Simulation summary

WSSe (space group R3m)
functional: GFN1-xTB (tight binding)
V/N: 17.5 A^3/atom

SnSi5Ge6 (space group Pmm2)
functional: DFT (LDA)
V/N: 21.6 A^3/atom